Simulation summary

compound	case	theory	remark	result
near-interface oxygen vacancy in a-Al<sub>2</sub>O<sub>3</sub>/a-InGaZn<sub>4</sub>O<sub>7</sub>	depth in a-Al<sub>2</sub>O<sub>3</sub> = 0.2 Å, relative to interface 1	HISS	one site in one model; a metastable level in HSE06; a nearby site is lower; a lower state of another sort isn't counted; the same calculation in HSE06 missed its lab check	+1/0 CTL referenced to the VBM of amorphous InGaZn<sub>4</sub>O<sub>7</sub> 2.94 eV
interstitial oxygen near the interface between amorphous HfO<sub>2</sub> and the underlying amorphous InGaZn<sub>4</sub>O<sub>7</sub>	amorphous HfO<sub>2</sub> layer, 1.2 Å away from interface 1, bonded to 2 oxygen when the charge is +2, and to 2 hafnium and 1 zinc when it is -2	TASK	one site in one model; the glass itself may hold the carrier; the defect moves or rebonds away from this site; its depth differs with its charge; the same calculation in HSE06 missed its lab check	+2/0 CTL referenced to the VBM of amorphous InGaZn<sub>4</sub>O<sub>7</sub> 0.11 eV